DFT results

1. PtF4 [C2/c, No. 15], without spin polarization: r2SCAN+rVV10 density ρ 6.49 g/cm3, atomization energy per atom 3.34 eV/atom [measured: PtF4 (Fdd2): density 7.08 g/cm³]
2. TiHfSc [P63/mmc, No. 194]: PBEsol density ρ 7.52 g/cm3, electronic density of states at the Fermi level N(EF) 1.11 per eV per atom
3. CrCoRbCl6 [Cm, No. 8]: r2SCAN+U density ρ 3.08 g/cm3, energy relative to competing phases 147 meV per atom
4. Y4Se5S [Pmc21]: r2SCAN density ρ 5.40 g/cm3, energy relative to competing phases 28 meV per atom, atomization energy per atom 5.41 eV/atom
5. TiMnSr2O6 [P4/mmm, No. 123]: r2SCAN+U density ρ 5.43 g/cm3, energy relative to competing phases 10 meV per atom
6. SrN6 [Fddd, No. 70]: r2SCAN+rVV10 density ρ 2.80 g/cm3, energy relative to competing phases 35 meV per atom, atomization energy per atom 4.68 eV/atom [measured: density 2.73 g/cm³]
7. Lu3Zn2P3S2 [R3m]: r2SCAN+rVV10 density ρ 6.59 g/cm3, energy relative to competing phases 8 meV per atom, atomization energy per atom 4.86 eV/atom
8. LiVF3 [P6322]: r2SCAN+U density ρ 3.65 g/cm3
9. orthorhombic NbBiO4: r2SCAN density ρ 7.24 g/cm3, energy relative to competing phases -38 meV per atom, atomization energy per atom 5.65 eV/atom [measured: NbBiO4 (phase not stated): density 7.297 g/cm³ (from XRD lattice parameters)]
10. InTlO2 [P63/mmc, No. 194]: r2SCAN density ρ 9.46 g/cm3, energy relative to competing phases 55 meV per atom
11. kesterite ZnCu2GeS4 [I-4, No. 82]: r2SCAN density ρ 4.41 g/cm3, atomization energy per atom 3.69 eV/atom [measured: ZnCu2GeS4 (tetragonal): density 4.3561 g/cm³ (from lattice parameters, X-ray)]
12. TlTaS3 [Cmc21]: r2SCAN density ρ 6.31 g/cm3, atomization energy per atom 4.67 eV/atom